Q: What does r2SCAN+rVV10 give for Hg3Se2 in R-3m?
A: The formation energy is -0.11 eV/atom.

Task: estimate the r2SCAN+U result for Ga3TiO6 in C2/m.
Answer: formation energy -2.43 eV/atom

Task: estimate the r²SCAN result for GaSnO2 in R-3m.
Answer: formation energy -1.52 eV/atom

Q: What does r2SCAN+rVV10 give for MgHgGe in Pnma?
A: The formation energy is 0.04 eV/atom.

Task: estimate the r²SCAN result for MgSc2NbO5N in P1.
Answer: formation energy -3.06 eV/atom

Task: estimate the r2SCAN+rVV10 result for Au6AlP3 in P-1.
Answer: formation energy -0.12 eV/atom

Task: estimate the r²SCAN result for Y2HfSi in P4/mbm.
Answer: formation energy -0.45 eV/atom

Task: estimate the r²SCAN result for TiTa2AgZnSn2Ge in P4.
Answer: formation energy -0.15 eV/atom

Task: estimate the r2SCAN+D4 result for elemental antimony (Sb) in Imma.
Answer: formation energy 0.01 eV/atom
Experimentally, Sb (amorphous, IV explosive) has a formation enthalpy of 2.54 kcal/mol, or 0.11 eV/atom (298 K).

Task: estimate the r²SCAN result for CaCd2Cl6 in Pnnm.
Answer: formation energy -1.81 eV/atom

Task: estimate the rev-vdW-DF2 result for BiSbCl8 in P2.
Answer: formation energy -0.90 eV/atom

Task: estimate the r2SCAN+rVV10 result for NiAgZnBi2 in P1.
Answer: formation energy -0.05 eV/atom

Q: What does r²SCAN give for Ag3VS4 in P-43m?
A: The formation energy is -0.47 eV/atom.

Task: estimate the r2SCAN+rVV10 result for MgAgGa3Bi4 in P-43m.
Answer: formation energy 0.09 eV/atom

Task: estimate the r2SCAN+rVV10 result for Ag2PtMoTe6 in P-3.
Answer: formation energy -0.20 eV/atom

Q: What does r²SCAN give for TaFe4P2 in P42/mnm?
A: The formation energy is -0.36 eV/atom.

Task: estimate the r²SCAN result for C in Fd-3m.
Answer: formation energy 0.13 eV/atom
As measured, C (Fd-3m) has a formation enthalpy of 1.9 kJ/mol (diamond, 298 K, calorimetry).

Q: What does r²SCAN give for Li2B2Se5 in C2/c?
A: The formation energy is -0.61 eV/atom.

Q: What does r2SCAN+rVV10 give for PmP2O6Br in P21?
A: The formation energy is -2.64 eV/atom.

Task: estimate the r2SCAN+rVV10 result for YAgTa2Te6 in P-1.
Answer: formation energy -0.64 eV/atom

Task: estimate the r²SCAN result for Fe6Al2C in I4/mmm.
Answer: formation energy -0.06 eV/atom

Q: What does r2SCAN+rVV10 give for carbon dioxide (CO2) in P42/mnm?
A: The formation energy is -1.38 eV/atom.

Task: estimate the r²SCAN result for BeSc2SiO6 in P21/c.
Answer: formation energy -3.25 eV/atom

Task: estimate the r²SCAN result for YZn4Ge2 in P-3m1.
Answer: formation energy -0.30 eV/atom

Task: estimate the r2SCAN+rVV10 result for PdGa2Te4 in C2/m (non-spin-polarized).
Answer: formation energy -0.38 eV/atom

Task: estimate the r2SCAN+U result for vanadium dioxide fluoride (VO2F) in P21/m (non-spin-polarized).
Answer: formation energy -2.46 eV/atom

Task: estimate the r²SCAN result for CaNiAu5As3 in Pm.
Answer: formation energy -0.26 eV/atom

Q: What does r2SCAN+rVV10 give for Bi2TaO5 in P2/c?
A: The formation energy is -2.10 eV/atom.

Task: estimate the r2SCAN+U result for CuCoInO4 in Imma.
Answer: formation energy -1.26 eV/atom

Task: estimate the r2SCAN+rVV10 result for K4Re2OCl10 in I4/mmm.
Answer: formation energy -1.70 eV/atom

Q: What does r2SCAN+rVV10 give for downeyite (selenium(IV) oxide)?
A: The formation energy is -0.75 eV/atom.
When SeO2 (P42/mbc) is measured, the formation enthalpy is -225.4 kJ/mol, or -0.7787 eV/atom (298 K).

Q: What does r2SCAN+U give for Al2Nb6O11 in P-3m1 (non-spin-polarized)?
A: The formation energy is -2.82 eV/atom.